Computed values

Cl-terminated Si(111) (one Cl per top Si atom) with 5.2 Cl per nm² additionally adsorbed, in-plane supercell area: 1.15 nm2 | r²SCAN+rVV10 (remark: a rebuilt layer, which a real surface needn't reach; from a provisional projection) | avg. ICOHP (Si–Si back bonds, intact), before modification, surface Si binding 1 added Cl -5.51 eV | ICOHP_avg,after of retained Si–Si back bonds for surface Si coordinated by 1 added Cl -5.47 eV